Simulation summary

At the ωB97X level, Cs2K2Mg4SbAs3 in I4mm shows a mixing energy relative to CsKMg₂Sb₂ and CsKMg₂As₂ in the P4mm structure of 14.54 meV atom⁻¹.